First-principles data

Hf3NbCo2 (space group P4/mmm) was studied in r2SCAN, where its N(E) within ~0.4 eV of E_F equals 0.894 states/eV per atom. RuCo6 (space group R-3) was studied in r2SCAN, where its volume equals 11.4 Å³ per atom. Within HSE06, Cu2Au3 (0 0 1) (space group Immm, no. 71) (7.5 Å film) (remark: doubtful: it includes the strain energy of another functional's geometry) is found to have a γ_surf of 1.01 J m-2. When Cu0.4Au0.6 (alloy) is measured, the mean surface energy is 0.91 J/m² (1123 K). Al2B4AsP3Sb2 (space group Cm, no. 8) was studied in r2SCAN, where its directionally averaged hole effective mass (harmonic mean) equals 0.271 mₑ, its G_H equals 78.94 GPa, its Hill-averaged Young's modulus equals 189.5 GPa, its excess enthalpy over a mechanical mixture of P3m1 AlB2P2Sb and P3m1 AlB2As2Sb equals -23.70 meV/atom, its Poisson's ratio ν_H in the Hill approximation equals 0.200 and its empirically predicted hardness H_V equals 11.92 GPa. Within PET-OMat-S+D3(BJ) (machine-learned potential), Sr2Y2Cu2SeSTe4 (space group Amm2) is found to have an E_f of -1.38 eV atom⁻¹. Within r2SCAN+rVV10+SOC, a scandium atom occupying a hafnium lattice site in Rh3HfB (space group Pm-3m, no. 221) (1 in 7) is found to have a substitution energy E_sub of -0.21 eV. Within PET-MAD-S 1.6 (machine-learned potential), Ga2La3Ge4 (space group C2/m, no. 12) (remark: without LO-TO splitting) is found to have a highest phonon wavenumber at q = 0 (without LO–TO splitting) of 206 cm^-1. Neutral tellurium on the sulfur site (site 6 of 7) in Mo2Ti2S7Te (space group P3m1, no. 156) (36-atom cell, from the pure elements) was studied in rVV10, where its formation enthalpy equals 1.23 eV. Within r2SCAN, Nb5Ta8 (1 0 0) (space group P-1, no. 2) (15.7 Å film) is found to have a N(E) within ~0.2 eV of E_F of 1.220 states/eV per atom. Within r2SCAN, CuAg3 (10-10) (space group R-3m, no. 166) (8.1 Å film) is found to have a γ_surf of 1.05 J m-2. Within PBEsol, W2Ca2N5 (0 0 1) (space group C2/m, no. 12) (11.4 Å film) is found to have a work function φ of 2.94 eV. A (010)-cut slab of Sn4Au (about 12 Å thick) was studied in r2SCAN (remark: doubtful), where its N(E) within ~0.2 eV of E_F equals 0.459 states/eV per atom.